First-principles data

Within HSE06+D3, C₈H₄N₂O₂ (P2₁/c, No. 14) is found to have a theoretical lowest direct bandgap of 4.162 eV and a hole effective mass mh* harmonically averaged over directions of 2.669 mₑ.
Within HSE06, Zr₃Rh (Pm-3n, No. 223) is found to have a N(E) within ~0.2 eV of EF of 0.827 states/eV per atom.
Ta₂MnIn (P4/mmm, No. 123) was studied in SCAN, where its N(E) within ~0.2 eV of EF equals 0.558 states/eV per atom.
Within SCAN+rVV10, CuAl3P2Te2 (P-4m2) is found to have a formation energy of -0.51 eV/atom.
Within r2SCAN, Pb₂Mg₂SSe₃ (P4mm, No. 99) ((110) biaxial strain, ε = -1.5%) is found to have an electron effective mass of 0.28 mₑ.
TaMo₃Se₆Te₂ (P-6m2, No. 187) was studied in PET-OMat-S (machine-learned potential) (remark: doubtful: it includes the strain energy of another functional's geometry), where its formation energy equals -0.54 eV/atom.
Cu7Au2 (P-31m) was studied in vdW-DF-cx, where its N(E) within ~0.2 eV of EF equals 0.266 states/eV per atom.
Ru₂NiCu₅ (P3m1, No. 156) was studied in PET-OMat-S (machine-learned potential), where its bulk modulus equals 175 GPa.
C₁₆H₈Br₂P₂O₂ (P2₁/c, No. 14) was studied in rVV10 (remark: doubtful: the cells may differ in a second way, such as a distortion that only some of them made, so their differences needn't come from the stated change), where its formation energy equals -0.11 eV/atom.
ilmenite-type ZnTiO₃ (R-3, No. 148) ((0001) biaxial strain, ε = +3%) was studied in rigid-ion Morse (force field), where its volume per atom equals 10.8 Å^3/atom.
1T''-NbTe₂ (+4.5% (010) biaxial strain, out-of-plane dimension fixed) was studied in MACE-MPA-0 (machine-learned potential), where its energy relative to the unstrained structure equals 20.99 meV/atom and its mean in-plane stress σ∥ (positive = tensile) equals 2.138 GPa.
Fe5Ga (Cmmm) was studied in mBEEF, where its net magnetization equals 2.18 Bohr magnetons per atom.
ordered Rb₀.₂₅K₀.₇₅I (Cmmm, No. 65) (lattice fixed to that of RbTl₃I₄) was studied in HSE06, where its theoretical lowest direct bandgap equals 4.869 eV, its Voigt–Reuss–Hill shear modulus equals 5.85 GPa, its isotropic Young's modulus in the Voigt–Reuss–Hill (VRH) scheme equals 15.00 GPa, its Hill-averaged Poisson ratio equals 0.283, its longitudinal wave speed cL in a polycrystal equals 2.467 km s⁻¹ and its polycrystalline transverse sound velocity equals 1.358 km s⁻¹.
Within PBEsol, HfAg₃ (P4/nmm, No. 129) is found to have a formation energy of -0.03 eV/atom.
Within optB88-vdW, In₂AlP₂Sb (P-3m1, No. 164) is found to have a theoretical VBM–CBM gap of 0.00 eV.
Pt₂NiCu₃ (C2/m, No. 12) was studied in EAM (force field), where its Voigt–Reuss–Hill shear modulus equals 53.57 GPa, its isotropic Young's modulus in the Voigt–Reuss–Hill (VRH) scheme equals 145.9 GPa, its Hill-averaged Poisson ratio equals 0.362, its longitudinal wave speed cL in a polycrystal equals 4.111 km s⁻¹, its polycrystalline transverse sound velocity equals 1.911 km s⁻¹ and its θD from elastic constants equals 279.4 K.
Within PBEsol+SOC, Mn₃Pt (P-4m2, No. 115) is found to have a net magnetization of 0.00 Bohr magnetons per atom.
Within PBEsol, NiAg2Sn4 (C2/m) (remark: without LO-TO splitting) is found to have a maximum zone-center phonon frequency (no LO-TO splitting) of 220 cm-1.
Hf2Mn2Zn (Immm) was studied in SevenNet-l3i5 (machine-learned potential) (remark: doubtful: it relaxed to a cell whose proportions differ from the given one's by over 8%), where its volume per atom equals 15.8 Å^3/atom.
Within PET-OMat-S (machine-learned potential), K4Mg2SnSi (Amm2) is found to have a bulk modulus of 14 GPa.
Rb₂PdO₂ (Immm, No. 71) was studied in r2SCAN, where its electron effective mass equals 2.08 mₑ.
Within HSE06, MgB₂O₄ (I4/m, No. 87) is found to have a volume per atom of 9.7 Å^3/atom.
Ca₂Ir₃Sn (R-3m, No. 166) was studied in rMS-RPBEl, where its volume per atom equals 19.3 Å^3/atom.
Within PBEsol, PtCu₃Al₆ (P3m1, No. 156) is found to have a volume per atom of 15.0 Å^3/atom.